{"formula": "Cu4La3Ge2", "sg": "C2/m", "xc": "r2SCAN meta-GGA", "remark": "metallic, and in good metals electrons carry most of the heat", "bulk over shear modulus": 2.24, "longitudinal sound speed [km/s]": 4.24, "transverse sound speed [km/s]": 2.24, "mean sound speed [km/s]": 2.51, "Debye temperature [K]": 268, "minimum lattice thermal conductivity [W/(m K)]": 0.62}
{"formula": "Sn2In5Mg4", "sg": "P2/m", "xc": "r2SCAN meta-GGA", "remark": "metallic, and in good metals electrons carry most of the heat", "bulk over shear modulus": 3.18, "longitudinal sound speed [km/s]": 3.35, "transverse sound speed [km/s]": 1.58, "mean sound speed [km/s]": 1.78, "Debye temperature [K]": 183, "minimum lattice thermal conductivity [W/(m K)]": 0.43}
{"formula": "GaMgPr", "sg": "P-62m", "xc": "r2SCAN meta-GGA", "remark": "metallic, and in good metals electrons carry most of the heat", "bulk over shear modulus": 1.38, "longitudinal sound speed [km/s]": 4.64, "transverse sound speed [km/s]": 2.81, "mean sound speed [km/s]": 3.11, "Debye temperature [K]": 318, "minimum lattice thermal conductivity [W/(m K)]": 0.67}
{"formula": "Ca2Li2Si2O7", "sg": "P6122", "xc": "r2SCAN meta-GGA", "bulk over shear modulus": 1.73, "longitudinal sound speed [km/s]": 7.49, "transverse sound speed [km/s]": 4.28, "mean sound speed [km/s]": 4.76, "Debye temperature [K]": 621, "minimum lattice thermal conductivity [W/(m K)]": 1.7}
{"formula": "Zn4VHf", "sg": "F-43m", "xc": "r2SCAN meta-GGA", "remark": "metallic, and in good metals electrons carry most of the heat", "bulk over shear modulus": 1.60, "longitudinal sound speed [km/s]": 4.95, "transverse sound speed [km/s]": 2.89, "mean sound speed [km/s]": 3.21, "Debye temperature [K]": 387, "minimum lattice thermal conductivity [W/(m K)]": 0.98}
{"formula": "Ni4ZrSc2Ge4", "sg": "Immm", "xc": "r2SCAN meta-GGA", "remark": "metallic, and in good metals electrons carry most of the heat", "bulk over shear modulus": 1.64, "longitudinal sound speed [km/s]": 6.12, "transverse sound speed [km/s]": 3.55, "mean sound speed [km/s]": 3.94, "Debye temperature [K]": 477, "minimum lattice thermal conductivity [W/(m K)]": 1.2}
{"formula": "In2AgBa", "sg": "Cmcm", "xc": "r2SCAN meta-GGA", "remark": "metallic, and in good metals electrons carry most of the heat", "bulk over shear modulus": 2.51, "longitudinal sound speed [km/s]": 2.99, "transverse sound speed [km/s]": 1.52, "mean sound speed [km/s]": 1.71, "Debye temperature [K]": 165, "minimum lattice thermal conductivity [W/(m K)]": 0.35}
{"formula": "ZrPdCuAl", "sg": "P63mc", "xc": "r2SCAN meta-GGA", "remark": "metallic, and in good metals electrons carry most of the heat", "bulk over shear modulus": 2.45, "longitudinal sound speed [km/s]": 5.53, "transverse sound speed [km/s]": 2.84, "mean sound speed [km/s]": 3.18, "Debye temperature [K]": 374, "minimum lattice thermal conductivity [W/(m K)]": 0.97}
{"formula": "PdHg2Rb2Br8", "sg": "C2/m", "xc": "r2SCAN+rVV10", "bulk over shear modulus": 2.12, "longitudinal sound speed [km/s]": 2.24, "transverse sound speed [km/s]": 1.21, "mean sound speed [km/s]": 1.35, "Debye temperature [K]": 127, "minimum lattice thermal conductivity [W/(m K)]": 0.26}
{"formula": "GaIr2MgBa2", "sg": "Ibam", "xc": "r2SCAN meta-GGA", "remark": "metallic, and in good metals electrons carry most of the heat", "bulk over shear modulus": 2.10, "longitudinal sound speed [km/s]": 2.73, "transverse sound speed [km/s]": 1.47, "mean sound speed [km/s]": 1.64, "Debye temperature [K]": 167, "minimum lattice thermal conductivity [W/(m K)]": 0.37}
{"formula": "Cr2AlYSr2O7", "sg": "Ima2", "xc": "r2SCAN+U", "bulk over shear modulus": 1.63, "longitudinal sound speed [km/s]": 6.45, "transverse sound speed [km/s]": 3.74, "mean sound speed [km/s]": 4.15, "Debye temperature [K]": 525, "minimum lattice thermal conductivity [W/(m K)]": 1.4}
{"formula": "Sc4AlC2Bi", "sg": "P-6m2", "xc": "r2SCAN meta-GGA", "remark": "metallic, and in good metals electrons carry most of the heat", "bulk over shear modulus": 1.56, "longitudinal sound speed [km/s]": 5.94, "transverse sound speed [km/s]": 3.49, "mean sound speed [km/s]": 3.87, "Debye temperature [K]": 437, "minimum lattice thermal conductivity [W/(m K)]": 1.0}
{"formula": "GaCo9V2", "sg": "P4/mmm", "xc": "r2SCAN meta-GGA", "remark": "metallic, and in good metals electrons carry most of the heat", "bulk over shear modulus": 2.43, "longitudinal sound speed [km/s]": 6.03, "transverse sound speed [km/s]": 3.11, "mean sound speed [km/s]": 3.48, "Debye temperature [K]": 465, "minimum lattice thermal conductivity [W/(m K)]": 1.4}
{"formula": "VRu2Ge", "sg": "Fm-3m", "xc": "r2SCAN meta-GGA", "bulk over shear modulus": 2.16, "longitudinal sound speed [km/s]": 6.43, "transverse sound speed [km/s]": 3.44, "mean sound speed [km/s]": 3.85, "Debye temperature [K]": 482, "minimum lattice thermal conductivity [W/(m K)]": 1.3}
{"formula": "Nb2V3Ge", "sg": "P63/mmc", "xc": "r2SCAN meta-GGA", "remark": "metallic, and in good metals electrons carry most of the heat", "bulk over shear modulus": 2.75, "longitudinal sound speed [km/s]": 6.12, "transverse sound speed [km/s]": 3.03, "mean sound speed [km/s]": 3.40, "Debye temperature [K]": 410, "minimum lattice thermal conductivity [W/(m K)]": 1.1}
{"formula": "AgNiLa3", "sg": "C2/m", "xc": "r2SCAN meta-GGA", "remark": "metallic, and in good metals electrons carry most of the heat", "bulk over shear modulus": 2.63, "longitudinal sound speed [km/s]": 2.90, "transverse sound speed [km/s]": 1.46, "mean sound speed [km/s]": 1.63, "Debye temperature [K]": 159, "minimum lattice thermal conductivity [W/(m K)]": 0.35}
{"formula": "C2H6Ag2N12", "sg": "C2/c", "xc": "r2SCAN+rVV10", "bulk over shear modulus": 3.28, "longitudinal sound speed [km/s]": 3.48, "transverse sound speed [km/s]": 1.62, "mean sound speed [km/s]": 1.82, "Debye temperature [K]": 251, "minimum lattice thermal conductivity [W/(m K)]": 0.80}
{"formula": "Al2IrRhFe2Ti2", "sg": "P-4m2", "xc": "r2SCAN meta-GGA", "bulk over shear modulus": 1.58, "longitudinal sound speed [km/s]": 6.79, "transverse sound speed [km/s]": 3.97, "mean sound speed [km/s]": 4.41, "Debye temperature [K]": 557, "minimum lattice thermal conductivity [W/(m K)]": 1.5}
{"formula": "V2Ni9As", "sg": "P4/mmm", "xc": "r2SCAN meta-GGA", "remark": "metallic, and in good metals electrons carry most of the heat", "bulk over shear modulus": 2.47, "longitudinal sound speed [km/s]": 6.16, "transverse sound speed [km/s]": 3.16, "mean sound speed [km/s]": 3.54, "Debye temperature [K]": 473, "minimum lattice thermal conductivity [W/(m K)]": 1.4}
{"formula": "Ta5HfB4", "sg": "P4/m", "xc": "r2SCAN meta-GGA", "remark": "metallic, and in good metals electrons carry most of the heat", "bulk over shear modulus": 1.37, "longitudinal sound speed [km/s]": 5.81, "transverse sound speed [km/s]": 3.53, "mean sound speed [km/s]": 3.90, "Debye temperature [K]": 497, "minimum lattice thermal conductivity [W/(m K)]": 1.3}
{"formula": "Ir4RhFe", "sg": "Pmmm", "xc": "r2SCAN meta-GGA", "remark": "metallic, and in good metals electrons carry most of the heat", "bulk over shear modulus": 1.85, "longitudinal sound speed [km/s]": 5.40, "transverse sound speed [km/s]": 3.03, "mean sound speed [km/s]": 3.37, "Debye temperature [K]": 418, "minimum lattice thermal conductivity [W/(m K)]": 1.1}
{"formula": "GaCsTe2", "sg": "C2/c", "xc": "r2SCAN+rVV10", "bulk over shear modulus": 2.40, "longitudinal sound speed [km/s]": 2.60, "transverse sound speed [km/s]": 1.35, "mean sound speed [km/s]": 1.51, "Debye temperature [K]": 133, "minimum lattice thermal conductivity [W/(m K)]": 0.26}
{"formula": "GaMgBiS4", "sg": "Imma", "xc": "r2SCAN meta-GGA", "bulk over shear modulus": 2.31, "longitudinal sound speed [km/s]": 5.00, "transverse sound speed [km/s]": 2.62, "mean sound speed [km/s]": 2.93, "Debye temperature [K]": 310, "minimum lattice thermal conductivity [W/(m K)]": 0.72}
{"formula": "Zn2Fe2OTe3", "sg": "P-4m2", "xc": "r2SCAN meta-GGA", "bulk over shear modulus": 2.90, "longitudinal sound speed [km/s]": 3.85, "transverse sound speed [km/s]": 1.87, "mean sound speed [km/s]": 2.10, "Debye temperature [K]": 221, "minimum lattice thermal conductivity [W/(m K)]": 0.52}
{"formula": "Ga3Fe7", "sg": "C2/m", "xc": "r2SCAN meta-GGA", "remark": "metallic, and in good metals electrons carry most of the heat", "bulk over shear modulus": 3.08, "longitudinal sound speed [km/s]": 5.20, "transverse sound speed [km/s]": 2.48, "mean sound speed [km/s]": 2.78, "Debye temperature [K]": 359, "minimum lattice thermal conductivity [W/(m K)]": 1.1}
{"formula": "FeCoAl2", "sg": "I4/mmm", "xc": "r2SCAN meta-GGA", "remark": "metallic, and in good metals electrons carry most of the heat", "bulk over shear modulus": 1.42, "longitudinal sound speed [km/s]": 7.20, "transverse sound speed [km/s]": 4.34, "mean sound speed [km/s]": 4.80, "Debye temperature [K]": 626, "minimum lattice thermal conductivity [W/(m K)]": 1.7}
{"formula": "C14H15NO2S", "sg": "P-1", "xc": "r2SCAN+rVV10", "bulk over shear modulus": 2.31, "longitudinal sound speed [km/s]": 3.68, "transverse sound speed [km/s]": 1.93, "mean sound speed [km/s]": 2.16, "Debye temperature [K]": 305, "minimum lattice thermal conductivity [W/(m K)]": 0.95}
{"formula": "La3Ag2Ga7", "sg": "R-3m", "xc": "r2SCAN meta-GGA", "remark": "metallic, and in good metals electrons carry most of the heat", "bulk over shear modulus": 1.83, "longitudinal sound speed [km/s]": 4.25, "transverse sound speed [km/s]": 2.39, "mean sound speed [km/s]": 2.66, "Debye temperature [K]": 288, "minimum lattice thermal conductivity [W/(m K)]": 0.67}
{"formula": "Mg3MnO2(BO3)2", "sg": "C2/m", "xc": "r2SCAN+U", "bulk over shear modulus": 1.95, "longitudinal sound speed [km/s]": 8.65, "transverse sound speed [km/s]": 4.77, "mean sound speed [km/s]": 5.32, "Debye temperature [K]": 752, "minimum lattice thermal conductivity [W/(m K)]": 2.3}
{"formula": "manganese(II) borohydride (Mn(BH4)2)", "sg": "I41/acd", "xc": "r2SCAN meta-GGA", "bulk over shear modulus": 2.45, "longitudinal sound speed [km/s]": 5.51, "transverse sound speed [km/s]": 2.83, "mean sound speed [km/s]": 3.17, "Debye temperature [K]": 471, "minimum lattice thermal conductivity [W/(m K)]": 1.6}
{"formula": "Zn2TeSe", "sg": "P3m1", "xc": "r2SCAN+rVV10", "bulk over shear modulus": 2.22, "longitudinal sound speed [km/s]": 4.10, "transverse sound speed [km/s]": 2.18, "mean sound speed [km/s]": 2.43, "Debye temperature [K]": 247, "minimum lattice thermal conductivity [W/(m K)]": 0.55}
{"formula": "La8Ge5Bi", "sg": "I-4", "xc": "r2SCAN meta-GGA", "remark": "metallic, and in good metals electrons carry most of the heat", "bulk over shear modulus": 1.79, "longitudinal sound speed [km/s]": 3.70, "transverse sound speed [km/s]": 2.09, "mean sound speed [km/s]": 2.33, "Debye temperature [K]": 222, "minimum lattice thermal conductivity [W/(m K)]": 0.45}